First-principles data

r2SCAN meta-GGA predicts that Ba2AlTaO6 (space group P63/mmc) has a volume of 13.1 Å³/atom.
In experiments on TiO (NaCl-related), the density is 4927 kg/m³. In experiments on TiO (cubic, Fm-3m), the cohesive energy is 6.42 eV per atom (atomization enthalpy at 298 K, thermochemical cycle). r2SCAN meta-GGA gives titanium(II) oxide (space group P-62m, no. 189) a density of 5.17 g/cm³, a cohesive energy of 6.57 eV/atom and a states at Fermi level of 0.091 per eV per atom.
derived from HSE06, and from the study of self-trapping (r2SCAN, with the carrier's self-interaction removed), with any spin-orbit correction gives Sn3NbOF11 (space group P1, no. 1) a calculated band gap, with any spin-orbit shift, less the depth of the self-trapped hole's level of 1.02 eV.
r2SCAN meta-GGA predicts that Sc6Mg2B8F (space group P3m1, no. 156) (remark: the magnetic order is undecided) has a net moment of 0.03 μB/atom.
r2SCAN meta-GGA gives NiIrSi4 (space group P4/mmm, no. 123) a shear modulus of 58 GPa and a Young's modulus of 157 GPa.
GGA-PBEsol gives the dilute limit of Cu doping in Ta4VSi3 (space group I4/mcm, no. 140) a heat of solution of Cu of 0.62 eV, a heat of solution of Cu at saturation of 0.74 eV, a change of volume by one atom of Cu of -0.1 Å³ and an excess of the heat at saturation over that from the element of 0.12 eV.
HSE06 hybrid DFT predicts that Bi6WO12 (space group R-3, no. 148) has a calculated least direct gap of 3.62 eV.
r2SCAN+D4 gives Ge2AsTe3I (space group R-3m, no. 166) a density of 5.96 g/cm³ and an energy above competing phases of 42 meV/atom.
HSE06 hybrid DFT predicts that MgCd2TeSe2 (space group Cmc2_1, no. 36) has a calculated band gap of 2.18 eV.
r2SCAN meta-GGA predicts that Na16W7TeO32 (space group P-43m, no. 215) has a volume of 13.4 Å³/atom.
r2SCAN meta-GGA predicts that Mn2Cu2Sn3 (space group Pnma, no. 62) has a volume of 18.1 Å³/atom.
r2SCAN meta-GGA predicts that BiNbO5 (space group P2_1/c, no. 14) has a density of 7.11 g/cm³, an energy above competing phases of 172 meV/atom and a cohesive energy of 5.08 eV/atom.
GGA-PBEsol gives the Ca2Cu2Zn (310) surface (space group Immm, no. 71) a surface energy of 0.82 J/m2.
r2SCAN+U gives ordered W0.5Mo0.5O3 (space group P2_1/c, no. 14) a shear modulus of 46 GPa and a Young's modulus of 100 GPa.
G0W0 with the Bethe-Salpeter equation (from r2SCAN) predicts that Sn2(AsO4)(PO4)(OH)2·2H2O (space group P-1, no. 2) has a calculated optical gap by G0W0 and the Bethe-Salpeter equation of 5.86 eV and a calculated binding energy of the exciton that the optical gap counts of 0.67 eV.
HSE06+D3 gives In2SiTe (space group I-42d) a calculated least direct gap of 1.27 eV, a calculated band gap with spin-orbit coupling of 1.11 eV, a density of 5.24 g/cm³ and an energy above competing phases of 121 meV/atom.
r2SCAN meta-GGA gives Sc7Co8Sn7 (space group R3, no. 146) a net moment of 0.00 μB/atom.
r2SCAN+U gives the Hg4Ti6Ta4O25 (110) surface (space group P2, no. 3) a surface energy of 0.88 J/m2.
r2SCAN+rVV10 predicts that the (100) surface of HgSiI2 (space group Pmma) has a surface energy of 0.07 J/m2.
HSE06 hybrid DFT predicts that Gd12Al17Si3O45N3 (space group P1) has a calculated band gap of 4.65 eV.
r2SCAN meta-GGA predicts that the Na2Mo3Se4 (100) surface (space group P-1, no. 2) has a surface energy of 0.43 J/m2.
HSE06 hybrid DFT predicts that Y2Mn2O7 (space group Fd-3m) has an energy of formation of -2.67 eV/atom.
r2SCAN+rVV10 predicts that KPb5ScO12 (space group C2/m) has an energy of formation of -1.46 eV/atom.
r2SCAN+rVV10 gives the actinium(III) iodide (102) surface (space group P2_1/m, no. 11) a surface energy of 0.17 J/m2.